Computed values

Calculations on a neutral tellurium-on-selenium antisite defect (TeSe) (site 3 of 3) in ZnInGaSe₃Te (P1, triclinic) (35-atom cell, chemical potentials of the pure elements) with DFT (PBEsol) yield a defect formation energy of 0.53 eV.
With HISS+SOC, we obtain for Y₂OBr₂ (C2/m, monoclinic) a theoretical energy gap of 0.46 eV.
Calculations on the (010) surface of ScSbTe₃ (Pnma, orthorhombic) (4.2-Å-thick slab) with WC yield an EA of 4.31 eV.
With DFT (r2SCAN), we obtain for the (11-20) surface of GaAl₃N₃As (P3m1, trigonal) (6.5-Å-thick slab) an EA of 3.61 eV.